rev-vdW-DF2 gives a bilayer of WSiGeN4 (N-Si-N-W-N-Ge-N from the bottom) on MoSi2N4 sliding from AbBcBbA BaAcAaB to AbBcBbA CbBaBbC stacking (sites lettered from the bottom, anions in capitals, strained to a common lattice) (remark: not checked against measurements) a lattice constant of 2.930 Å, a change in the electrostatic potential step (vacuum above minus below) of 0.3 mV, a switchable 2D polarization (half the magnitude of the change in the vertical dipole per area) of 0.001 pC/m and a peak interlayer shear stress (out of AbBcBbA BaAcAaB stacking) of 1196 MPa.

rev-vdW-DF2 predicts that a bilayer of GaSe-type In2SSe (Se-In-In-S from the bottom) on GaSe-type In2SSe (S-In-In-Se from the bottom) sliding from AbbA BaaB to AbbA CbbC stacking (stacking listed bottom to top, anions in uppercase) (remark: not checked against measurements) has a lattice constant (fixed at the lone layer's) of 3.957 Å.

rev-vdW-DF2 gives an antiparallel bilayer of GaSe-type AlSe on HfSe2 sliding from AbC AccA to AbC BaaB stacking (atomic planes listed from the bottom, A/B/C for anions, layers strained to share one in-plane unit cell) (remark: not checked against measurements) a lattice constant of 3.745 Å, a change in the electrostatic potential step (vacuum above minus below) of -86.7 mV and a switchable 2D polarization (half the magnitude of the change in the vertical dipole per area) of 0.384 pC/m.